DFT results

Crystal & System & Theory & Density ρ [g cm⁻³] & ⟨d$_{NN}$⟩ [Å] & Minimum first-shell distance around N [Å] & Longest N–neighbour distance in the first coordination sphere [Å] & Strain component in the direction normal to (001) [%] & measured \\
\hline
B1 gadolinium mononitride & -4.5% biaxial strain in the (001) plane & PBEsol & 10.20 & 2.352 & 2.352 & 2.521 & 2.385 & unstrained GdN (cubic, Fm-3m): density 9.14 g/cm³ \\